{"formula": "m-ZrO2", "case": "nearest-neighbor Nb_Zr–Ga_Zr pair, charge -1, spin 1/2, about C1 symmetry, nucleus: Nb with 7 O at 1.99 to 2.28 Å, part of the defect and with the most spin", "xc": "PBEsol on HSE06 geometries", "remark": "not checked against measurements", "eQV_zz/h of the ⁹³Nb nucleus [MHz]": 109}
{"formula": "Si(100)-2×1 slab with the dangling bond of every dimer atom saturated by one H", "case": "reaction Si-H* + Ta(NtBu)(NEt2)3 → Si-Ta(NtBu)(NEt2)2* + HNEt2 (ligand exchange on a hydrogen-ended surface), simulation cell of area 1.18 nm²", "xc": "rev-vdW-DF2//r2SCAN+rVV10", "remark": "not checked against measurements; crowded by its periodic images", "transition-state energy above the adsorbed reactants [eV]": 0.74, "saddle-point energy relative to the reactant asymptote [eV]": -0.23, "activation barrier for the reverse reaction, starting from the adsorbed products [eV]": 0.27}
{"formula": "the gas-phase ion-pair formation e⁻ + Ti(NHtBu)(OMe)3 → Ti(OMe)3⁻ + NHtBu⁺ (rearranged) + e⁻", "xc": "B2GP-PLYP-D3(BJ)//ωB97X-D3(BJ)", "remark": "not checked against measurements", "0 K thermochemical limit for the reaction [eV]": 8.38}
{"formula": "In-doped rocksalt Zn0.67Mg0.33O with In on 4.17% of cation sites and charge-compensating cation vacancies on 2.08%", "case": "zero stress, one Zn29Mg16In2O48 special quasirandom structure (SQS)", "xc": "r2SCAN+rVV10", "effective coordination number of Zn": 5.9, "average bond length lav of Zn [Å]": 2.124, "effective coordination number of Mg": 6.0, "average bond length lav of Mg [Å]": 2.107, "effective coordination number of In": 6.0, "average bond length lav of In [Å]": 2.158}
{"formula": "HfC", "sg": "#225", "case": "Cd diffusing by the vacancy mechanism, occupying the Hf lattice site, associated with a missing Hf atom", "xc": "optB86b-vdW on r2SCAN geometries", "remark": "not checked against measurements; a lower resting form isn't counted; a lower path may be missing; activation energies built on it missed their lab check", "Em (3D) [eV]": 4.12, "highest transition-state energy among the impurity hops, referenced to the ground-state impurity–vacancy complex [eV]": 3.30}
{"formula": "bcc W Σ3 (111)[1-10] symmetric tilt GB with Ag at the boundary", "case": "substitutional at W site, 1.44 solute atoms/nm²", "xc": "r2SCAN meta-GGA", "shortest Ag-W contact [Å]": 2.90, "QTAIM (Bader) atomic charge of the Ag solute [e]": -0.43, "grain boundary expansion relative to the clean boundary, measured along the boundary normal [Å]": -0.01}
{"formula": "β-Ga2O3", "case": "Be_Ga defect, Ga site surrounded by 4 O atoms averaging 1.84 Å away, m_tot(q = +1) = 2 μB, m_tot(q = 0) = 1 μB", "xc": "r2SCAN + one-dimensional multiphonon theory with HSE06 coupling", "remark": "the same atoms are lower as another defect; one charge would lose its carrier to a band; the host also self-traps holes; from an extrapolated curve; such values missed their lab check badly, and real capture can be far faster", "direct non-radiative multiphonon capture cross-section for holes at room temperature, defect initially in charge state 0 [cm²]": 3.1e-19}
{"formula": "clean Mo(110)", "case": "C atom (bonded to 2 H, N and C; C-N 1.46 Å, C-C 1.53 Å; one of 2 alike) of intact adsorbed Hf(NEt2)4, coverage 0.65 × 10¹⁴ cm⁻²", "xc": "RPBE ΔSCF on r2SCAN+rVV10 geometries", "remark": "its lab check passed, but had no case like this; the hole is probably overscreened in this small cell; a charge-transfer final state, so the main line may lie higher", "C 1s binding energy (referenced to the Fermi level, calibrated to one measured line) [eV]": 286.17}
{"formula": "the reaction HCOOH* → COOH* + H* on Ir(211) precovered with 1.6 acac per nm²", "case": "1.82 nm² cell, acac: acetylacetonate", "xc": "harmonic transition-state theory on optB88-vdW//rev-vdW-DF2", "remark": "the same calculation in rev-vdW-DF2 missed its lab check on clean surfaces' barriers; the layer has a lower arrangement that the search missed; counts from the reactant's rearranged layer; the top may be too high, as its layer is in a higher form than the reactant's; the search may have missed a lower arrangement of the layer", "log10(k_rev/s⁻¹) at 300 °C, per site at unit coverages": 0.0}
{"formula": "amorphous In-Ga-Zn oxide (In:Ga:Zn = 2:1:3)", "case": "hydroxyl's H at an O vacancy holding two H (charge +2)", "xc": "LAK on r2SCAN geometries", "remark": "such values missed their lab check, which had only other elements; a learned potential made the glass; some sites include a lasting rearrangement of the glass", "mean abs(C_Q) for ²H over 7 sites [MHz]": 0.213, "²H quadrupole coupling e²qQ/h (C_Q), smallest magnitude among 7 sites [MHz]": 0.114, "²H C_Q magnitude (max. of 7 sites) [MHz]": 0.301, "1σ width of the distribution of ²H quadrupolar coupling (C_Q) magnitudes over 7 sites [MHz]": 0.068}
{"formula": "the reaction CH3CH2OH* → CH2CH2OH* + H* on Ru(0001) precovered with 2.9 CH2CHCH2 per nm²", "case": "1.02 nm² cell", "xc": "r2SCAN+rVV10//rev-vdW-DF2", "remark": "not checked against measurements", "reaction energy E_rxn, non-interacting separate adsorbates [eV]": -0.33}
{"formula": "InGaZnO4", "sg": "P2/m", "case": "Zn on Ga's site next to a vacancy of O, Ga and Zn ordered in rows, charge 0, spin 1/2, on the O site with 2 Ga and 2 Zn at a mean 1.99 Å, about Cs symmetry, nucleus: O with 1 Zn at 1.97 Å and 3 In at 2.17 to 2.18 Å, 1.97 Å from the atom with the most spin, mean of 2 alike", "xc": "DD-PBE0 on HSE06 geometries", "remark": "this charge is never the stable one", "isotropic part of the ¹⁷O hyperfine tensor [MHz]": -47.3, "electron–nuclear dipolar coupling constant T for ¹⁷O (A∥ = A_iso + 2T) [MHz]": -4.92, "¹⁷O quadrupole coupling constant [MHz]": -1.03, "Voronoi spin population of the atom [electrons]": 0.039}
{"formula": "bare Ag(111)", "case": "ordered monolayer of the phosphonic acid C12H24F3O3P (R-PO(OH)2 → RPO3H* + ½ H2, R = 12,12,12-trifluorododecyl)", "xc": "rev-vdW-DF2", "remark": "not checked against measurements; a small difference, which magnifies errors", "reaction energy per additional molecule as coverage goes from 3.47 to 3.97 nm⁻² (negative if favourable) [eV]": -2.6, "reaction energy per additional molecule as coverage goes from 3.97 to 4.63 nm⁻² (negative if favourable) [eV]": -1.5}
{"formula": "a-GaZnO (Ga:Zn = 1:2)", "case": "O atom (bonded to 4 Zn; 3.93 Å from the defect) at an O vacancy (charge 0; the missing O was bonded to 4 Zn; nearest metals Zn at 1.7 Å, Zn at 1.8 Å, Zn at 2.0 Å, Zn at 3.1 Å and Zn at 3.3 Å)", "xc": "r2SCAN meta-GGA", "remark": "such values missed their lab check; a learned potential made the glass", "nuclear quadrupole coupling constant C_Q of ¹⁷O [MHz]": 5.67, "electric-field-gradient (EFG) asymmetry η": 0.32}
{"formula": "clean (111)B surface of GaAs with 2×2 reconstruction", "case": "neutral Si atom on As's site, surface supercell of 1.66 nm²", "xc": "r2SCAN+rVV10", "mean length of the Si atom's bonds to the host (in an adatom's place) [Å]": 2.37, "mean length of the Si atom's bonds to the host (in the top atomic layer (a site that bears an adatom)) [Å]": 2.40, "mean Si–host bond length in the top atomic layer (a threefold site) [Å]": 2.36, "avg. Si-host bond length (Si in atomic layer 3) [Å]": 2.39, "average bond length between Si and its host neighbors in the fifth atomic layer [Å]": 2.39}
{"formula": "a-InGaZnO (In:Ga:Zn = 5:1:6)", "case": "O atom (bonded to 2 In and 2 Zn; 3.39 Å from the defect) at an O vacancy (charge 0; the missing O was bonded to 1 In and 2 Zn; nearest metals In at 1.3 Å, Zn at 1.7 Å, Zn at 2.7 Å, Zn at 2.8 Å and Zn at 3.2 Å)", "xc": "HSE06 on r2SCAN geometries", "remark": "such values missed their lab check; a learned potential made the glass; includes a lasting rearrangement of the glass", "nuclear quadrupole coupling constant C_Q of ¹⁷O [MHz]": -3.04}
{"formula": "m-HfO2(010) with TiN(001) top and bottom electrodes and 3.7 additional O atoms per nm²", "case": "O atom (bonded to 3 Hf at 2.01 to 2.16 Å; 2.7 Å from the defect's centre; 4.1 Å into the monoclinic HfO2(010) from the electrode's outer plane) at H on O's site (2.0 Å into the monoclinic HfO2(010) from the electrode's outer plane) in a stack", "xc": "LAK ΔSCF on r2SCAN geometries", "remark": "atoms' shifts narrowly missed their lab check; one small model of the interface; the oxide's binding energies are probably too high", "O 1s BE (vs. EF, calibrated to one measured line) [eV]": 530.80}
{"formula": "o-HfO2", "sg": "#29", "case": "nearest-neighbor H_i–N_O pair, net charge +2, oxygen site of coordination number 3, defect symmetry C1", "xc": "PBEsol at r2SCAN's lattice", "d(H···O) from the defect H to the closest acceptor it faces [Å]": 2.185, "N–H bond length at the defect [Å]": 1.033}
{"formula": "a-InGaZnO (In:Ga:Zn = 1:2:1)", "case": "O atom (bonded to 1 In, 1 Ga and 1 Zn; 2.76 Å from the defect) at an O vacancy with two H 2.2 and 4.7 Å away (charge +2; as one H on metal and a hydroxyl; the missing O was bonded to 2 In, 1 Ga and 1 Zn; the metals nearest to the vacant site are Zn at 2.0 Å, Ga at 2.1 Å, In at 2.5 Å, In at 2.9 Å and Ga at 3.2 Å)", "xc": "LAK on r2SCAN geometries", "remark": "such values missed their lab check; a learned potential made the glass", "nuclear quadrupole coupling constant C_Q of ¹⁷O [MHz]": 3.99}
{"formula": "hydroxylated α-cristobalite SiO2(101) with 4.9 single silanols per nm²", "case": "reaction O-SiMe3* + Zr(NMe2)4 → O-Zr(NMe2)3* + SiMe3(NMe2) (inhibitor's displacement; following O-H* + SiMe3(NMe2) → O-SiMe3* + HNMe2; the grafted Si is bonded to one O of the surface), surface supercell of 1.63 nm²", "xc": "r2SCAN+rVV10", "remark": "not checked against measurements; other bonds change too", "overall reaction energy, from separated reactants to separated products [eV]": -2.03, "E_rxn with the gaseous product still adsorbed, relative to the separated reactants [eV]": -1.38}
{"formula": "one additional B atom incorporated in an amorphous Ru50Ta50 matrix", "case": "averaged over structural models", "xc": "r2SCAN meta-GGA", "remark": "not checked against measurements; one hop may have a higher saddle; an unconverged hop may be higher; a learned potential made the glass", "ΔE_ZPE for the activation energy of diffusion [eV]": -0.01}
{"formula": "wurtzite GaN", "case": "nearest-neighbor Mn_Ga–Ca_Ga pair, charge -1, spin 2, about Cs symmetry, nucleus: Ga with 4 N at 1.94 to 1.95 Å, 3.14 Å from the atom with the most spin, mean of 2 alike", "xc": "PBEsol on HSE06 geometries", "CQ(⁶⁹Ga) [MHz]": -3.84, "Voronoi spin population of the atom [electrons]": 0.012}
{"formula": "alpha-Al2O3", "sg": "#167", "case": "nearest-neighbor Y_Al–N_O pair, charge 0, spin 1/2, about C1 symmetry, nucleus: Al with 5 O at 1.83 to 1.99 Å and 1 N at 1.92 Å, 1.92 Å from the atom with the most spin", "xc": "r2SCAN on HSE06 geometries", "remark": "the isotropic part lacks core polarization", "isotropic hyperfine parameter a for ²⁷Al [MHz]": -27.9, "axial part b of the aluminum-27 hyperfine interaction (A∥ = A_iso + 2b) [MHz]": 1.14}
{"formula": "gas-phase ion-pair formation e⁻ + Co(EtCp)F → Co(EtCp)⁺ + F⁻ + e⁻", "xc": "r2SCAN-D4//ωB97X-D3(BJ)", "remark": "not checked against measurements", "0 K thermochemical limit for the reaction [eV]": 8.64}